AM05 predicts that substitutional Si on the Ge site (SiGe) (next to 4 Ge and 4 Zr) in ZrAuGe2 (space group P4/nmm) (1 in 16) has a density of states within about 0.4 eV of the Fermi level of 0.452 states/eV per atom.
GGA-PBEsol predicts that Mn5Fe2Ni3 (space group Cmmm) has a lattice constant a of 3.972 Å, a lattice constant b of 19.83 Å, a lattice constant c of 2.876 Å, a density of 8.248 g/cm³, a mean distance to the nearest neighbour of 2.422 Å and a shortest distance between two atoms of 2.393 Å.
GGA-PBEsol predicts that Co2Pt2Ni4SiGe3 (space group I4mm) has a density of states within about 0.4 eV of the Fermi level of 0.762 states/eV per atom and an energy of mixing from CoPtNi2Ge2 and CoPtNi2Si2 in the P4mm structure of 1.585 meV/atom.
r²SCAN gives substitutional As on the Sn site (AsSn) in distrontium stannate (space group P4_2/ncm) (1 in 4) a lattice constant a of 5.717 Å, a lattice constant c of 12.54 Å, a mean distance from the doped site to its 6 nearest neighbours of 1.972 Å and a change in volume per atom of -1.650 %.
LDA predicts that ZnAlInSiN4 (space group I-4) (remark: doubtful: it includes the strain energy of another functional's geometry) has an energy of mixing from ZnAl2SiN4 and ZnIn2SiN4 in the I-42m structure of -4.590 meV/atom.
r²SCAN gives neutral antisite Ga on the Mg sublattice (GaMg) in Mg2Pt9Ga (space group P4/mmm) (24-atom cell) a density of states within about 0.4 eV of the Fermi level of 0.660 states/eV per atom.
GGA-PBEsol predicts that the Cu3Al5 (100) surface (space group C2/m) (13.9 Å film) has a surface energy of 1.24 J/m².
HSE06 predicts that a neutral Al-site vacancy (VAl) (next to 4 Al, 2 Ir and 6 Pt) in IrPt2Al3 (space group I4/mmm) (24-atom cell) has a density of states within about 0.4 eV of the Fermi level of 0.172 states/eV per atom.
HSE06 predicts that the MgCu2SiSe4 (100) surface (space group I-42m) (8.5 Å film) (remark: doubtful: the cells may differ in a second way, such as a distortion that only some of them made, so their differences needn't come from the stated change) has an electron affinity of 4.39 eV.
r²SCAN predicts that Fe8Co4SiGe3 (space group P-43m) has a density of states within about 0.4 eV of the Fermi level of 0.596 states/eV per atom, a spin polarisation near the Fermi level of -34.25 %, a largest spin moment on one atom of 2.901 μB and an energy of mixing from Fe2CoGe and Fe2CoSi in the F-43m structure of 2.808 meV/atom.
PET-MAD-S 1.6 (machine-learned potential) predicts that substitutional I on the Se site (ISe) in ordered YTe0.5Se0.5 (space group P6_3/mmc) (1 in 8) has a substitution energy of 2.64 eV.
r²SCAN+D4 predicts that beta-tellurium(VI) oxide has a calculated smallest direct gap of 2.059 eV.
r²SCAN gives Mg2La8Ag4ZnCu (space group P2/m) an energy of formation of -0.21 eV per atom.
r²SCAN predicts that neutral antisite Ir on the Ni sublattice (IrNi) in LaIr3Ni2 (space group P6/mmm) (36-atom cell) has a density of states within about 0.4 eV of the Fermi level of 0.874 states/eV per atom.
HSE06 predicts that the CaPd4Sn2 (101) surface (space group I4/mcm) (8.7 Å film) has a work function of 4.07 eV.
HISS predicts that the (001) surface of SrRhAs (space group P213) (13.0 Å film) has a calculated band gap of 0.00 eV.